DFT results

InCrBi2O6 in R3 was studied in r²SCAN+rVV10, where its maximum spin magnetic moment on a single atom equals 2.557 Bohr magnetons.

Within AM05, MnFe2Si in Fm-3m (+0.75% uniaxial strain along [001]) is found to have a density of states N(E) averaged over approximately EF ± 0.2 eV of 0.996 states/eV per atom, an average Fermi velocity of 1.327 10⁵ m/s, a spin polarization around the Fermi energy of 97.46 %, a maximum spin magnetic moment on a single atom of 2.451 Bohr magnetons, a strain energy of 0.102 meV atom⁻¹ and a uniaxial stress (+ tensile, − compressive) of 0.648 GPa.

Within PBEsol, Cu3Ta in Pm-3m (with the lattice vectors of TaCo3) is found to have a calculated energy band gap of 0.00 eV.

Within optB88-vdW, LiTi in P4/nmm is found to have a volume per atom of 18.3 Å³ per atom.

Within HSE12s, InZnSr4 in P4/mmm is found to have a volume per atom of 40.4 Å³ per atom.

AuCuGa2Te2Se2 in C2 was studied in PET-MAD-S 1.6+D3(BJ) (machine-learned potential), where its transverse sound velocity vt of the polycrystalline aggregate equals 1.704 km s⁻¹ and its Debye temperature (elastic) equals 194.3 K.

Within RS-DDH, AgScTe2 in P-421m is found to have a calculated Eg^dir of 0.854 eV.

Within HSE06, Al3Ni in C2/m (remark: doubtful: it relaxed to a cell whose proportions differ from the given one's by over 8%) is found to have a calculated energy band gap of 0.00 eV. When Al3Ni (Pnma) is measured, the band gap is 0 eV (metallic, no gap).